DFT results

Within LDA, Fe3PtPdNi7 [#47] is found to have a total magnetic moment per atom of 1.13 μ_B/atom.
Cu4SnGeTe6 [Cm] was studied in r2SCAN, where its density of states within about 0.4 eV of the Fermi energy equals 0.186 states/eV per atom.
BaCaCdP2 [#36] was studied in PET-OMat-S (machine-learned potential), where its lowest zone-center optical phonon frequency (negative if imaginary) equals 60.41 1/cm.
In2GaSb3 [#12] (ordered, space group C2/m) was studied in HSE06, where its density of states within about 0.4 eV of the Fermi energy equals 0.506 states/eV per atom.